DFT results

## Ta3Ge (P42/n)
LDA results
ΔH_f: -0.31 eV atom⁻¹

## DyBeGe (P-6m2)
r2SCAN results
ΔH_f: -0.76 eV atom⁻¹